1. AlOSnTaTi5 [Pmn21]: DFT-r2SCAN volume 15.7 Å³/atom
2. KLiS [P4/nmm]: HSEsol volume 20.9 Å³/atom
3. CoRuSbTe3 [P21]: r²SCAN+rVV10 volume 21.2 Å³/atom
4. As8Hf4O27 [P1]: DFT-r2SCAN volume 16.0 Å³/atom
5. ordered Mg1.5Zn7.5GeF20 [P-1]: DFT-HSE06 volume 12.0 Å³/atom
6. Ni5PdTi2 [P3m1]: DFT-r2SCAN volume 12.0 Å³/atom
7. BeBi2O9Ta2 [Cc]: DFT-r2SCAN volume 12.7 Å³/atom
8. BiSe4Y4 [I4/m]: DFT-r2SCAN volume 28.2 Å³/atom
9. K2MnPt9Si5 [C2]: DFT-r2SCAN volume 18.7 Å³/atom
10. RhS6Sc3 [C2/c]: r²SCAN+rVV10 volume 19.9 Å³/atom
11. MgNiPt2 [P4/mmm]: DFT-r2SCAN volume 14.1 Å³/atom
12. CuZnGaO2(SO4) [Cc]: DFT-HSE06 volume 20.1 Å³/atom